DFT results

| Compound | Space group | Case | Method | Remark | Result |
|---|---|---|---|---|---|
| Au₈In₃La₃ | No. 12 | neutral In on the La site (18-fold site), 28-atom supercell, referenced to the pure elements | mBEEF | doubtful: it includes the strain energy of another functional's geometry | energy of formation 2.88 eV |
| (001)-oriented Cl₄K₂Ni surface | No. 139 | film 15.0 angstroms in thickness | DFT (PBEsol) | - | calculated energy band gap 0.00 eV |
| Ag₆CaY₂ | No. 191 | neutral Y on the Ag site, 27-atom supercell | OFR2 | - | DOS within ~0.4 eV of EF 0.644 states/eV per atom |
| (110)-oriented AsAuTe surface | No. 14 | film 8.4 angstroms in thickness | DFT-LDA | doubtful: it includes the strain energy of another functional's geometry | E_surf 0.70 J m⁻² |
| Ni₅Se₂Si | No. 139 | sheet, thickness 1 layer | PBEsol+DMFT | - | max. long-lived d moment (PM state) 0.098 μB; largest instantaneous d-shell magnetic moment 1.024 μB; ratio of the quasiparticle effective mass to the band mass 1.338 |
| (11-20)-oriented BiGeNaTe₃ surface | No. 156 | film 8.6 angstroms in thickness | DFT (PBEsol) | - | E_surf 0.34 J m⁻² |
| Ni₂PtSc₃ | No. 123 | - | DFT (PBEsol) | - | lowest Γ-point phonon frequency excluding acoustic modes (imaginary reported as negative) 79.77 cm-1 |
| (11-20)-oriented B₃GaN₃P surface | No. 156 | film 4.3 angstroms in thickness | optPBE-vdW | - | E_vac − E_VBM 5.30 eV |
| MgMn2Rh3 | P4/mmm | - | DFT (r2SCAN) | - | DOS within ~0.4 eV of EF 0.798 states/eV per atom; spin polarization near the Fermi level 55.08 %; maximum local spin moment 3.784 μB |
| (100)-oriented MgPb₄Se₅ surface | No. 12 | film 12.2 angstroms in thickness | hybrid DFT (HSE06) | - | mean nearest-neighbor separation 2.764 Å; slab thickness between the outermost nuclei 10.57 Å; closest atom–atom distance 2.565 Å |
| Au₂RhY | No. 119 | neutral Y on the Au site (site 2 of 2), 32-atom supercell | DFT (PBEsol) | - | DOS within ~0.4 eV of EF 0.427 states/eV per atom |
| SrHN | I4mm | (110) surface, 15.9 Å film | r2SCAN+SOC | - | electron affinity 0.98 eV |
| CoCuScSn | No. 216 | neutral Co on the Cu site, 32-atom supercell | DFT-LDA | doubtful: the cells may differ in a second way, such as a distortion that only some of them made, so their differences needn't come from the stated change | DOS within ~0.4 eV of EF 0.733 states/eV per atom |
| FeN₃Sr₃ | No. 176 | neutral missing N atom, 28-atom supercell, referenced to the pure elements | SevenNet-0 (machine-learned potential) | - | energy of formation 2.26 eV |
| (11-20)-oriented AlAsC₂Mn₄ surface | No. 187 | film 5.8 angstroms in thickness | DFT (PBEsol) | - | work function Φ 4.54 eV |
| Pd5AuAg2 | Pbam | neutral Au-on-Pd antisite (site 1 of 3), 32-atom cell | DFT (r2SCAN) | - | average outward movement of the atoms coordinating the defect site 0.015 Å; max. displacement of host atoms 0.020 Å |
| CsMo₃S₃ | No. 176 | - | PET-MAD-S 1.6+D3(BJ) (machine-learned potential) | - | cell volume per atom 23.4 Å3/atom |
| CsCuS₄ | No. 19 | Ag on the Cu site, 12.5% Ag substitution | hybrid DFT (HSE06) | - | calculated maximum gap around the Fermi energy 2.893 eV; calculated E_LUMO − E_HOMO 2.893 eV |
| La₂Pd₆Zn | No. 164 | - | rev-vdW-DF2 | - | DOS within ~0.2 eV of EF 0.259 states/eV per atom |
| Cs₂Sb | No. 62 | - | hybrid DFT (HSE06) | doubtful: it includes the strain energy of another functional's geometry | formation energy from the elements -0.47 eV per atom |
| Bi₂CdO₆Pb | No. 146 | H on the O site (site 1 of 2), substituted fraction x = 1/24 | SevenNet-l3i5 (machine-learned potential) | - | ΔE_sub 2.51 eV |
| (100)-oriented FePdSi₂Y surface | No. 119 | film 11.8 angstroms in thickness | HISS | - | DOS within ~0.2 eV of EF 0.307 states/eV per atom; spin polarization near the Fermi level 23.05 %; maximum local spin moment 2.762 μB |
| (111)-oriented Hf₆In₂S surface | No. 225 | film 21.0 angstroms in thickness | r2SCAN+D3(BJ) | - | E_surf 2.29 J m⁻² |
| (001)-oriented BaGa₂Ni surface | No. 63 | film 3.5 angstroms in thickness | DFT (r2SCAN) | - | mean nearest-neighbor separation 2.605 Å; slab thickness between the outermost nuclei 2.390 Å; closest atom–atom distance 2.391 Å |